Computed values

Task: estimate the r²SCAN result for the neutral Na vacancy (site 2 of 3) in MoNa3O3F3 (space group R3) (30-atom cell, from the pure elements).
Answer: formation enthalpy 6.16 eV

Q: What does r2SCAN+SOC give for a neutral H interstitial in InPdCa (space group P31m) (27-atom cell, from the pure elements) (remark: doubtful: it includes the strain energy of another functional's geometry)?
A: The formation enthalpy is -0.19 eV.

Q: What does r2SCAN+rVV10+SOC give for Sr2Au6AgZn (space group C2/m)?
A: The density of electronic states g(E) within roughly 0.4 eV on either side of the Fermi level is 0.350 states/eV per atom.

Q: What does r2SCAN-L give for Ge replacing Al in Al3Zr5N (space group P6_3/mcm) (1 in 12)?
A: The density of electronic states g(E) within roughly 0.4 eV on either side of the Fermi level is 0.683 states/eV per atom.

Task: estimate the GGA-PBEsol result for Mg replacing Bi in BiTi3 (space group Pm-3n) (1 in 8).
Answer: substitution energy E_sub 1.64 eV

Task: estimate the MACE-MPA-0+D3(BJ) (machine-learned potential) result for an isolated sheet of HfSHBr (space group R3m) (1 layer).
Answer: cleavage energy E_cl 0.39 J/m²

Q: What does HSE give for Fe substituting for Si in chalcopyrite MgSiP2 (space group I-42d) (1 in 10)?
A: The a-axis length is 5.702 Å, the cell length c is 10.19 Å, the ⟨d⟩ from the doped site to its 4 NNs is 2.167 Å and the change in cell volume per atom is -0.482 %.

Q: What does DFT-LDA give for ordered Mg0.25Cd0.5Zn0.25Te0.25S0.75 (space group Cm) (remark: doubtful: it includes the strain energy of another functional's geometry)?
A: The heat of formation is -0.77 eV atom⁻¹.